## gaseous Ru(dmpd), name: (2,4-dimethylpentadienyl)ruthenium
G0W0@ωB97X-D3(BJ)//ωB97X-D3(BJ) results
remark: not checked against measurements
binding energy of occupied level 13 (counted from the highest, with levels of like energy grouped): 12.7 eV
binding energy of occupied level 14 (counted from the highest, with levels of like energy grouped): 13.4 eV
binding energy of occupied level 15 (counted from the highest, with levels of like energy grouped): 14.0 eV
binding energy of occupied level 16 (counted from the highest, with levels of like energy grouped): 14.5 eV
binding energy of occupied level 17 (counted from the highest, with levels of like energy grouped): 15.1 eV
binding energy of occupied level 18 (counted from the highest, with levels of like energy grouped): 15.8 eV

## gaseous Zr(OMe)4(NHMe2), name: (dimethylamine)tetramethoxozirconium
G0W0@ωB97X-D3(BJ)//ωB97X-D3(BJ) results
remark: not checked against measurements
binding energy of occupied level 13 (counted from the highest, with levels of like energy grouped): 16.1 eV
binding energy of occupied level 14 (counted from the highest, with levels of like energy grouped): 17.2 eV
binding energy of occupied level 15 (counted from the highest, with levels of like energy grouped): 21.3 eV
binding energy of occupied level 16 (counted from the highest, with levels of like energy grouped): 21.3 eV
binding energy of occupied level 17 (counted from the highest, with levels of like energy grouped): 23.2 eV
binding energy of occupied level 18 (counted from the highest, with levels of like energy grouped): 28.8 eV